## Ga3Sr5 (I4/mcm, no. 140)
DFT-r2SCAN results
shear modulus: 13 GPa
Young's modulus: 33 GPa

## Dy3SiS2 (Immm, no. 71)
DFT-r2SCAN results
shear modulus: 60 GPa
Young's modulus: 147 GPa

## L12 GaFe3
DFT-r2SCAN results
shear modulus: 62 GPa
Young's modulus: 166 GPa

## MAX-phase GaTa2C
DFT-PBEsol results
shear modulus: 124 GPa
Young's modulus: 311 GPa

## ZrHf (P4/mmm, no. 123)
r2SCAN+rVV10 results
shear modulus: 41 GPa
Young's modulus: 108 GPa

## BaNi12B6 (R-3m)
DFT-r2SCAN results
shear modulus: 98 GPa
Young's modulus: 248 GPa

## AuLa3Si3 (Imm2, no. 44)
DFT-r2SCAN results
shear modulus: 41 GPa
Young's modulus: 103 GPa

## Fe4MnSi3 (Cmcm, no. 63)
DFT-r2SCAN results
shear modulus: 94 GPa
Young's modulus: 239 GPa

## Mn4RbSe8 (R-3m, no. 166)
DFT-r2SCAN results
shear modulus: 11 GPa
Young's modulus: 27 GPa

## La2SnS5 (Pbam)
r2SCAN+rVV10 results
shear modulus: 40 GPa
Young's modulus: 104 GPa

## LaN2 (C2/c, no. 15)
DFT-r2SCAN results
shear modulus: 45 GPa
Young's modulus: 119 GPa

## Zr4HfN5 (R-3m, no. 166)
DFT-r2SCAN results
shear modulus: 163 GPa
Young's modulus: 403 GPa

## Ga2Sc3Ge3 (Cmcm, no. 63)
DFT-r2SCAN results
shear modulus: 50 GPa
Young's modulus: 126 GPa

## MnZrP (Pnma, no. 62)
DFT-r2SCAN results
shear modulus: 111 GPa
Young's modulus: 271 GPa

## Ho6Pd2In (Immm)
DFT-r2SCAN results
shear modulus: 28 GPa
Young's modulus: 73 GPa

## Y3Te4 (Pbam, no. 55)
r2SCAN+rVV10 results
shear modulus: 27 GPa
Young's modulus: 66 GPa